With GGA-PBEsol, we obtain for monoclinic HgNa2SSe3Sn in Cm, #8 a volume of 26.7 Å³/atom.
With evGW0@r2SCAN, we obtain for cubic lead monoselenide in I-43m, #217 a theoretical min. direct gap of 3.349 eV and a median optical excitation energy of 5.897 eV. Experiment gives PbSe (rocksalt, Fm-3m) a smallest direct gap of 0.29 eV (300 K, direct).
With r²SCAN, we obtain for tetragonal AlCaIn2Mg in I-4m2, #119 a theoretical energy band gap of 0.00 eV.
Calculations on tetragonal ordered Zr0.5Ti0.5GeO4 in I-4, #82 (+2.4% isotropic strain within the (001) plane) with rigid-ion Morse (force field) yield a volume of 11.0 Å³/atom.
With r²SCAN, we obtain for cubic ordered HfRhSb0.75As0.25 in P-43m, #215 (remark: doubtful) a me* of 0.34 mₑ.
Calculations on Sc2Hg3Sb4 in P-43m (+1.2% uniaxial strain along [110]) with revTPSS yield a hole eff. mass (directional harmonic avg.) of 0.119 mₑ.
Calculations on monoclinic C6VZr5 in C2/m, #12 with r²SCAN yield an a-axis length of 5.668 angstrom, a b of 9.819 angstrom, a unit-cell edge length c of 5.668 angstrom, a crystal density of 6.468 g/cc, a mean distance to the closest neighbouring atom of 2.269 angstrom and a conventional unit-cell parameter β of 109.5 deg.
With GGA-PBEsol, we obtain for triclinic Ag2AlSScTe3 in P1, #1 a me* of 0.72 mₑ.
With PBEsol+SOC, we obtain for BaSrFeSbO6 in F-43m a max. atomic spin moment ms of 3.949 μB and a maximum absolute site-resolved orbital moment m_orb of 0.021 μB.
Calculations on cubic Li9NSe3 in Pm-3m, #221 (same cell size and shape as Li9NS3) with GGA-PBEsol yield a median optical excitation energy of 6.206 eV.
Calculations on Rh3Ni3Ru2Al8 in P4/mmm (P4/mmm order with 83% unlike pairs) with HSE yield a theoretical energy band gap of 0.00 eV.
Calculations on tetragonal LaMn2Sn2 in I4/mmm, #139 with HSE yield a volume of 24.8 Å³/atom.
With HSE, we obtain for monoclinic AsCa4N2PZn2 in Pm, #6 a ΔHf of -0.93 eV per atom.
With HSE, we obtain for tetragonal Ta5V3 in P4/mmm, #123 (+2% isotropic strain within the (001) plane) a theoretical energy band gap of 0.00 eV.
Calculations on SrCa2In2As4 in P-1 (P-1 order) with GGA-PBEsol (remark: doubtful: the gap is so narrow that the bands may be inverted) yield a hole eff. mass (directional harmonic avg.) of 0.175 mₑ.
With GGA-PBEsol, we obtain for monoclinic C2Lu2N4O in C2/c, #15 (same cell size and shape as La2C2N4O) a theoretical min. direct gap of 3.276 eV.
With GGA-PBEsol, we obtain for orthorhombic As2K3Na6O12Sb in I222, #23 (remark: doubtful) a hole eff. mass (directional harmonic avg.) of 7.274 mₑ.
With SevenNet-l3i5+D3(BJ) (machine-learned potential), we obtain for tetragonal scandium orthoniobate in I4_1/amd, #141 a ΔHf of -2.87 eV per atom.
Calculations on TaMo6 in Fmmm with PET-OMAD-S (machine-learned potential) yield a ΔHf of -0.03 eV per atom.
Calculations on pyrochlore Bi2Sn2O7 in Fd-3m (+2% biaxial strain in the (110) plane) with HSE yield a volume of 13.9 Å³/atom.
Calculations on rhombohedral LaO6Pb2Ta in R-3, #148 with GGA-PBEsol (remark: without LO-TO splitting) yield a top zone-centre optical mode of 753 cm⁻¹.
With GGA-PBEsol, we obtain for orthorhombic CoMnNi3Pt4 in Imm2, #44 (+1% isotropic strain within the (001) plane) an a-axis length of 3.700 angstrom, a b of 8.052 angstrom, a unit-cell edge length c of 7.875 angstrom, a crystal density of 15.15 g/cc, a mean distance to the closest neighbouring atom of 2.561 angstrom and a minimum first-shell distance around Ni of 2.456 angstrom.
Calculations on tetragonal Au2NpSn2 in I4/mmm, #139 with GGA-PBEsol (remark: not the ground state; doubtful) yield an a-axis length of 4.448 angstrom and a unit-cell edge length c of 11.55 angstrom.
Calculations on orthorhombic C2H6Br5SeTa in Cmc2_1, #36 with r2SCAN+rVV10 (remark: doubtful: it includes the strain energy of another functional's geometry) yield a ΔHf of -0.63 eV per atom.